Computed values

r²SCAN gives CuMn$_2$O$_4$ (Imma) a max. atomic moment of 3.29 Bohr magnetons and a net magnetization of 0.00 T.